Simulation summary

amorphous indium gallium zinc oxide with an atomic ratio of In:Ga:Zn = 4:1:1, O atom (bonded to 3 In and 1 Ga; 3.09 Å from the defect) at an O vacancy holding one H (charge +1; as H on metal; the missing O was bonded to 2 In, 1 Ga and 1 Zn; nearest metals Ga at 2.0 Å, Zn at 2.2 Å, In at 2.4 Å, In at 2.6 Å and In at 2.8 Å)
functional: HSE06 on r²SCAN geometries
remark: such values missed their lab check; a learned potential made the glass
C_Q(¹⁷O): 3.28 MHz

amorphous indium gallium zinc oxide with an atomic ratio of In:Ga:Zn = 1:3:2, O atom (bonded to 2 Ga and 1 Zn at 1.83 to 2.01 Å), quenched, defect-free, sample ID 4
functional: DFT-r2SCAN
remark: such values missed their lab check; a learned potential made the glass
C_Q(¹⁷O): 3.61 MHz
asymmetry parameter of the nuclear quadrupole interaction: 0.55

amorphous ternary oxide containing indium and zinc in a mole ratio of 1 to 1, O atom (bonded to 1 In and 3 Zn; 3.95 Å from the defect) at interstitial H (charge +1; as a hydroxyl; nearest metals Zn at 2.5 Å, In at 2.6 Å, In at 2.6 Å, Zn at 2.6 Å and Zn at 2.9 Å)
functional: DFT-r2SCAN
remark: such values missed their lab check; a learned potential made the glass; includes a lasting rearrangement of the glass
C_Q(¹⁷O): -1.53 MHz
asymmetry parameter of the nuclear quadrupole interaction: 0.67

non-crystalline InGaZnO4, O atom (bonded to 1 Ga and 2 Zn; 4.00 Å from the defect) at an O vacancy holding one H (charge -1; as H on metal; the missing O was bonded to 1 Ga and 2 Zn; nearest metals Ga at 1.7 Å, Zn at 1.9 Å, Zn at 2.1 Å, Ga at 3.2 Å and Ga at 3.6 Å)
functional: LAK on r²SCAN geometries
remark: such values missed their lab check; a learned potential made the glass; it may ionize in a larger cell; metals trap two of the electrons, and in HSE06 such forms are almost never as stable as charge +1
C_Q(¹⁷O): 5.05 MHz